Simulation summary

α-cristobalite SiO₂(101) slab terminated by 2.4 Me3SiO and 2.4 OH groups per nm² of surface, O atom (in C5H8O2; bonded to H and C; donating an H bond to O) of reacted acetylacetone (enol) (turned into C6H11O2 (with CH3 from the slab, on Si)), at a coverage of 0.61/nm² | r2SCAN on r2SCAN+rVV10 geometries (remark: one of several forms of this termination; other products may be lower) | ground-state QTAIM charge of O -1.25 e | QTAIM charge of O in the presence of the core hole, including the hole's charge -0.77 e | number of electrons gained by the adsorbate on core-hole formation from Bader analysis, which overestimates the charge transfer 0.16
amorphous Al₂O₃ surface at a coverage of 7.2 OH per nm², surface O atom (bonded to 3 Al, and to Zn of the adsorbate; 2.7 Å below the adsorbate-free surface's top heavy atom; one of 2 alike) beside reacted ZnEt2 (split into C2H5Zn (on O) and C2H5 (on Al)), at a coverage of 0.45/nm² | r2SCAN on r2SCAN+rVV10 geometries (remark: one small patch, and a learned potential made the glass; the surface is metastable, as it has a lower form; other products may be lower) | ground-state QTAIM charge of O -1.62 e | QTAIM charge of O in the presence of the core hole, including the hole's charge -0.94 e | range (max − min) of O 1s shifts over like atoms in the initial-state approximation 0.18 eV